DFT results

At the HISS level, a vacancy of N in wurtzite GaN in P63mc (net spin 1 μB at charge +2 and 0 μB at charge +1) (remark: one charge is never the lowest (negative U); such barriers missed their lab check, and real ones can be far lower) shows a classical barrier for electron capture at charge state +2 (configuration-coordinate diagram) of 1.33 eV, a Marcus barrier height for electron trapping at the defect with charge +2 of 1.27 eV, a hole capture barrier E_b (classical, CCD, initial charge state q = +1) of 0.00 eV and a Marcus hole-capture barrier, q = +1 of 0.00 eV.
At the DD-r2SCAN level, Se at the O position in monoclinic hafnium oxide (on the O site with 3 Hf neighbours at a mean 2.08 Å, net spin 1 μB at charge +3 and 0 μB at charge +2) (remark: it has rearranged away from the named sites; one charge is never the lowest (negative U); the host also self-traps holes; such barriers missed their lab check, and real ones can be far lower) shows a hole capture barrier E_b (classical, CCD, initial charge state q = +2) of 0.07 eV and a Marcus hole-capture barrier, q = +2 of 0.05 eV.